DFT results

We ran r2SCAN on the 197Au nuclear gamma resonance (NGR) spectrum of Au₂BaMg₄ (P4₂/mnm, no. 136) and found that its Au quadrupole splitting is 2.12 mm/s, its Au-site Vzz is 19.5 ×10²¹ V/m² and its electric field gradient asymmetry η at the gold nucleus is 0.39.
When the 197Au nuclear gamma resonance (NGR) spectrum of Au₂BiSn (R3̄m, no. 166) is calculated with r2SCAN, the Au quadrupole splitting is 0.05 mm/s, the Au-site Vzz is 0.44 ×10²¹ V/m² and the electric field gradient asymmetry η at the gold nucleus is 0.00.